DFT results

free-standing (111) slab of nonpolar orthorhombic (Pbcn) HfO2 with 5 cation layers, indexing cell 4.9 Å × 5.7 Å × 5.2 Å, H2O uptake of 2 per 48 Å² per side by r2SCAN+rVV10 (remark: this method missed its lab check; the bare film is only metastable; it may have no barrier to the lower form; only metastable) -> ΔE_ads per H2O vs. the bare slab (exothermic if negative) -2.014 eV
an O vacancy with added S near the interface of amorphous SiO2 on amorphous InGaZnO4 (model 2), 1.3 Å into the amorphous InGaZnO4 from interface 2 by HSE06 (remark: one site in one model; shallow levels aren't counted; the passivant doesn't stay bonded at the defect; includes a wider rearrangement of the stack; a more oxidized form may be more stable; its depth differs with its charge) -> stable charge state at the VBM of amorphous InGaZnO4 6 e
hexagonal gallium nitride, As incorporated on the N sublattice neighboring Ca incorporated on the Ga sublattice, charge +3, atom: As with 2 N at 1.89 to 2.18 Å, 1 Ga at 2.39 Å and 1 Ca at 2.62 Å, part of the defect by r2SCAN -> net Bader charge on As in the ground state 0.30 e
intermediate complex in the ligand exchange CoCl2 + AlI3 → CoClI + AlClI2 in the gas phase, quartet, with both the old and the new bonds by r2SCAN-D4//ωB97X-D3(BJ) (remark: not checked against measurements) -> ΔH_298 with respect to the isolated reactants -157.0 kJ/mol
HfSiO4 (I41/amd), Y on Hf's site next to interstitial H, charge 0, atom: O with 1 H at 0.99 Å, 1 Si at 1.69 Å, 1 Y at 2.35 Å and 1 Hf at 2.42 Å, 1.0 Å from the defect by PBEsol ΔSCF on r2SCAN geometries (remark: such values missed their lab check) -> ΔEB(O 1s) relative to the perfect crystal 2.23 eV
interstitial O near the interface of amorphous Hf0.5Zr0.5O2 on amorphous SiO2, 5.8 Å into the amorphous Hf0.5Zr0.5O2 from interface 2, bonded to 2 O at charge +2, bonded to 1 Hf + 2 Zr at charge -2, Fermi level at the VBM of amorphous Hf0.5Zr0.5O2, against O2 molecules by HISS (remark: one site in one model; its depth differs with its charge; not checked against measurements) -> E_f (q = +2) -2.47 eV, E_f (q = +1) -0.53 eV, E_f (q = -1) 3.94 eV
palladium silicide (Pd2Si) (#189), Cl hopping between interstitial positions, Cl pushing Pd off its site, fastest, nearly isotropic direction, Cl2 pressure 1 bar, treated as dilute with compound formation neglected by RPBE + harmonic transition-state theory on rescaled r2SCAN geometries and vibrations (remark: not checked against measurements; the whole cell distorts at a saddle, so it may depend much on the cell's size; the small cell strains the saddle, raising its energy; the barrier within one plane is at rougher settings; one hop wasn't confirmed by a DFT saddle, so a barrier may be higher; a lower path may have been missed) -> log₁₀ of the permeability Φ (atoms m⁻¹ s⁻¹) at 100 °C -40.7, log₁₀ of the permeability Φ (atoms m⁻¹ s⁻¹) at 400 °C -14.7, log₁₀ of the permeability Φ (atoms m⁻¹ s⁻¹) at 800 °C -2.3
rhombohedral lanthanum aluminate, H interstitial neighboring a H interstitial, charge 0, Ci symmetry, local vibrational mode: the 3rd highest of 5, mainly a rattling of the whole H2 molecule by r2SCAN -> harmonic frequency 1386 1/cm, ω_harm (H → D at both defect H sites) 987 1/cm